Calculated properties

BiZn2VO6(102) surface (space group P-1) by r²SCAN → E_ad of H2O on a metal(loid) cation -0.70 eV, E_ad of CO on a metal(loid) cation -0.38 eV, adsorption energy difference (CO minus H2O) at a metal or metalloid cation site 0.31 eV
Gd2TeO6(120) surface (space group P212121) by r²SCAN → E_ad of H2O on a metal(loid) cation -1.59 eV, E_ad of NH3 on a metal(loid) cation -1.47 eV, adsorption energy difference (H2O minus NH3) at a metal or metalloid cation site -0.13 eV
Ba3Ti2O7(010) surface (space group Fmm2) by r²SCAN (remark: with the H2O split) → E_ad of H2O on a metal(loid) cation -1.22 eV, adsorption energy difference (CO minus H2O) at a metal or metalloid cation site 1.14 eV
MgMo2O4(111) surface (space group Fd-3m) by r2SCAN+U (remark: with the H2O split) → E_ad of H2O on a metal(loid) cation -2.42 eV, adsorption energy difference (CO minus H2O) at a metal or metalloid cation site 1.06 eV
PbZrO4(010) surface (space group Pnc2), on: cation by r²SCAN → E_ad of H2O on a metal(loid) cation -1.07 eV, E_ad of NH3 on a metal(loid) cation -0.87 eV, adsorption energy difference (H2O minus NH3) at a metal or metalloid cation site -0.20 eV
Ti2VO5(100) surface (space group C2/c), on: cation by r2SCAN+U → E_ad of H2O on a metal(loid) cation -1.25 eV, E_ad of NH3 on a metal(loid) cation -1.18 eV, adsorption energy difference (H2O minus NH3) at a metal or metalloid cation site -0.07 eV
LiGe2VO6(110) surface (space group C2/c), on: cation by r2SCAN+U → E_ad of H2O on a metal(loid) cation -1.01 eV, E_ad of NH3 on a metal(loid) cation -1.13 eV, adsorption energy difference (H2O minus NH3) at a metal or metalloid cation site 0.11 eV
In3VO6 (space group R-3), (11-23) surface by r²SCAN (remark: with the H2O split) → E_ad of H2O on a metal(loid) cation -1.44 eV, adsorption energy difference (H2O minus NH3) at a metal or metalloid cation site -0.03 eV
Ca6GeO8 (space group Fm-3m), (100) surface by r²SCAN (remark: with the H2O split) → E_ad of H2O on a metal(loid) cation -1.04 eV, adsorption energy difference (H2O minus NH3) at a metal or metalloid cation site -0.43 eV
scheelite-type LuVO4 (space group I41/a), (001) surface by r²SCAN → E_ad of H2O on a metal(loid) cation -1.08 eV, E_ad of NH3 on a metal(loid) cation -1.14 eV, adsorption energy difference (H2O minus NH3) at a metal or metalloid cation site 0.05 eV
ScMo2O6(10-1) surface (space group P21) by r2SCAN+U → E_ad of H2O on a metal(loid) cation -1.37 eV, E_ad of NH3 on a metal(loid) cation -1.59 eV, adsorption energy difference (H2O minus NH3) at a metal or metalloid cation site 0.22 eV
CuV5O12(100) surface (space group C2) by r2SCAN+U → E_ad of H2O on a metal(loid) cation -0.60 eV, E_ad of NH3 on a metal(loid) cation -0.96 eV, adsorption energy difference (H2O minus NH3) at a metal or metalloid cation site 0.36 eV